Computed values

r²SCAN+rVV10 gives Cu1 Rb1 S3 Si1 (#12) a magnetization M of 0.00 μB/atom.